Computed values

r²SCAN+rVV10 with HSE06 band edges gives Sb_Ge in GeSb4S7 (space group P21/m) (at the defect's most favorable μ limit) a formation energy (E_F = E_g/2) of -0.22 eV.
r²SCAN with HSE06 band edges gives Sr_i in SrBa2SeO6 (space group Fm-3m) (at the defect's most favorable μ limit) (remark: further charges may be stable) a formation energy (E_F = E_g/2) of 7.45 eV.
r²SCAN with HSE06 band edges gives F_O in silver metaphosphate (space group P21/c) (4e site, x = 0.38, y = 0.73, z = 0.06, in the growth limit that most favours the defect) a formation energy (E_F = E_g/2) of 1.03 eV.
r²SCAN with HSE06 band edges gives Vac_Hf in magnesium hafnium oxide (MgHf2O5) (space group Cmcm) (at the defect's most favorable μ limit) a formation energy (E_F = E_g/2) of 3.48 eV.
r²SCAN with HSE06 band edges predicts that interstitial H in Ba2ZnMoO6 (space group Fm-3m) (in the growth that favours it most) (remark: further charges may be stable) has a formation energy (E_F = E_g/2) of 0.08 eV.
r²SCAN with HSE06 band edges gives F on O's site in Ca2B6O11 (space group P21/c) (site 4e at 0.07 0.2 0.15, in the growth that favours it most) a formation energy (E_F = E_g/2) of 0.94 eV.
r²SCAN+rVV10 with HSE06 band edges gives Mg on Ga's site in CuAu-ordered Ga2SbAs (space group P-4m2) (in the growth that favours it most) (remark: further charges may be stable) a formation energy (E_F = E_g/2) of 0.55 eV.
r²SCAN with HSE06 band edges predicts that Fe_Ba in Ba3BO3As (space group P63/mmc) (2b position, fractional coordinates 0, 0, 0.25, optimal growth conditions for forming the defect) has a formation energy (E_F = E_g/2) of 2.79 eV.
r²SCAN+rVV10 with HSE06 band edges predicts that P vacancy in AgIn3P2Se2 (space group P-4m2) (in the growth that favours it most) (remark: further charges may be stable) has a formation energy (E_F = E_g/2) of 2.40 eV.
r²SCAN with HSE06 band edges predicts that Se_O in YBO2Se (space group Cmc21) (4a site at x = 0, y = 0.12, z = 0.52, growth conditions giving the lowest defect formation energy) has a formation energy (E_F = E_g/2) of 1.55 eV.
r²SCAN with HSE06 band edges gives F_O in ferroelectric barium aluminate (6c position, (x, y, z) = (-0.0, 0.82, 0.73), growth chemical potentials minimizing the defect's E_form) a formation energy (E_F = E_g/2) of -0.42 eV.
r²SCAN with HSE06 band edges gives Vac_Ti in strontium calcium titanium oxide (SrCaTi2O6) (space group Pmc21) (at the defect's most favorable μ limit) a formation energy (E_F = E_g/2) of 3.28 eV.